DFT results

At the LAK level, GaRu$_{3}$ (P6$_{3}$/mmc, No. 194) shows a magnetic moment of 0.71 μB per atom.